According to HSE06 on r²SCAN geometries, an In atom (bonded to 5 O at 2.05 to 2.16 Å) in amorphous phase of In-Ga-Zn-O with 4:1:1 cation stoichiometry (defect-free, melt-quenched sample 3) (remark: such values missed their lab check, which had only other elements; a learned potential made the glass) has a quadrupole coupling C_Q of ¹¹⁵In of 193 MHz.
According to HSE06 on r²SCAN geometries, an In atom (bonded to 5 O; 3.51 Å from the defect) at interstitial H (charge -1; as a hydroxyl; nearest metals In at 2.6 Å, Zn at 2.7 Å, In at 2.7 Å, Ga at 3.0 Å and Ga at 3.1 Å) in low-density a-InGaZnO₄ model with ρ = 4.75 g·cm⁻³ (remark: such values missed their lab check, which had only other elements; a learned potential made the glass; metals trap two of the electrons, and in HSE06 such forms are almost never as stable as charge +1) has a quadrupole coupling C_Q of ¹¹⁵In of 99 MHz.
According to r²SCAN, an In atom (bonded to 5 O; to 6 O without the defect; 2.04 Å from the defect) at an O vacancy (charge +2; the missing O was bonded to 2 In, 1 Ga and 1 Zn; nearest metals In at 2.0 Å, Zn at 2.3 Å, Ga at 2.3 Å, In at 2.7 Å and In at 3.4 Å) in amorphous phase of In-Ga-Zn-O with 4:2:3 cation stoichiometry (remark: such values missed their lab check, which had only other elements; a learned potential made the glass; the structure isn't a minimum in HSE06) has a quadrupole coupling C_Q of ¹¹⁵In of 276 MHz and a field-gradient asymmetry η of 0.15.
At the r²SCAN level, an In atom (bonded to 6 O at 2.09 to 2.40 Å) in amorphous phase of In-Ga-Zn-O with 2:2:1 cation stoichiometry (defect-free, melt-quenched sample 4) (remark: such values missed their lab check, which had only other elements; a learned potential made the glass) shows a quadrupole coupling C_Q of ¹¹⁵In of 349 MHz and a field-gradient asymmetry η of 0.03.
At the HSE06 on r²SCAN geometries level, an In atom (bonded to 6 O at 2.09 to 2.47 Å) in amorphous In-Ga-Zn oxide (In:Ga:Zn = 10:1:1) (defect-free, quenched sample 2) (remark: such values missed their lab check, which had only other elements; a learned potential made the glass) shows a quadrupole coupling C_Q of ¹¹⁵In of -190 MHz.
At the LAK on r²SCAN geometries level, an In atom (bonded to 5 O; 2.85 Å from the defect) at interstitial H (charge +1; as a hydroxyl; nearest metals In at 2.6 Å, In at 2.6 Å, In at 2.9 Å, In at 3.0 Å and In at 3.2 Å) in In₂O₃ with an amorphous structure (remark: such values missed their lab check, which had only other elements; a learned potential made the glass) shows a quadrupole coupling C_Q of ¹¹⁵In of -245 MHz.